Computed values

| formula | case | theory | remark | equilibrium trap charge state with E_F at E_v of a-Al2O3 [e] | defect charge state with the Fermi level at the conduction band edge of amorphous Al2O3 [e] |
|---|---|---|---|---|---|
| H interstitial near the amorphous Al2O3/amorphous SiO2 interface | 2.6 Å into the amorphous Al2O3 from interface 1, bonded to 1 O at charge +1, bonded to 2 Al at charge -1 | r²SCAN | one site in one model; shallow levels aren't counted; its depth differs with its charge | 1 | -1 |